{"formula": "UO2(SeO3)", "sg": "P2_1/m, monoclinic", "case": "(001) surface plane, Se-terminated, with 2 O beneath, from the bulk band edges", "xc": "HSE", "VBM depth below vacuum [eV]": 7.99}
{"formula": "Nb2S9", "sg": "P-1", "case": "(10-1) surface, ending in S over S, S, S, S, S and 2 S, from the bulk band edges", "xc": "r²SCAN+rVV10", "VBM depth below vacuum [eV]": 5.27}